Computed values

| Crystal | Space group | Case | Method | Remark | Result |
|---|---|---|---|---|---|
| methylated amorphous SiO2 (a model of SiOCH), with 2.8 Si-CH3 and 1.4 OH per nm² | - | reaction OH* + PhSH → SPh* + H2O (PhSH = benzenethiol), 1.45 nm² cell | rev-vdW-DF2//r²SCAN+rVV10 | not checked against measurements; one patch of a glass that a learned potential made; the slab may have a lower form | ΔE_rxn (separated reactants → adsorbed products) 0.15 eV; reaction energy from the separated reactants to the separated products 0.48 eV; ΔE, separated reactants → separated products, annealed surface 0.27 eV; desorption energy E_des of the gas-phase product 0.32 eV |
| hexagonal osmium | P6_3/mmc | vacancy-mediated migration of cobalt, replacing osmium, with an osmium-site vacancy as its partner | optB86b-vdW on r²SCAN geometries | not checked against measurements | in-plane migration barrier, (001) plane 2.72 eV; upper bound on the migration barrier for three-dimensional diffusion 2.82 eV; highest saddle-point energy for solute jumps, relative to the most stable solute–vacancy pair 2.05 eV; binding energy of the solute–vacancy pair (positive values mean binding) 0.14 eV |
| low-density a-InGaZnO4 model with ρ = 4.75 g·cm⁻³ | - | Zn atom (neighbours O at 1.96, 1.97, 1.99 and 2.02 Å; nearest metal In at 2.96 Å; 2.57 Å from the defect) at interstitial H (charge +1; as a hydroxyl; nearest metals Zn at 2.6 Å, Zn at 2.6 Å and In at 3.1 Å) | DFT-r2SCAN | such values missed their lab check; a learned potential made the glass; the sign means little, as η is near 1 | nuclear quadrupole coupling constant C_Q of ⁶⁷Zn 9.4 MHz; electric field gradient asymmetry parameter 0.99 |
| H2O2 adsorbed on bare Ir(111) | - | coverage 0.98 per nm², reacted: split into OH2 (on Ir) and O (on Ir), 1 O-O and 1 O-H bonds opened and 1 O-H bond formed | r²SCAN+rVV10 | this method missed its lab check; other products may be lower | ΔE_ads, reactive, from the gas phase (exothermic < 0) -3.60 eV |